According to PET-OMat-S (machine-learned potential), HfPdAu2 (#59) has a bulk modulus of 150 GPa.

At the rVV10 level, GaAlSe3 (#36) shows a directional harmonic mean hole mass ⟨1/m_h*⟩⁻¹ of 0.407 m_0, a Voigt–Reuss–Hill shear modulus of 18.00 GPa, an aggregate Young's modulus Y (VRH) of 46.65 GPa and a Voigt-Reuss-Hill Poisson ratio ν_VRH of 0.296.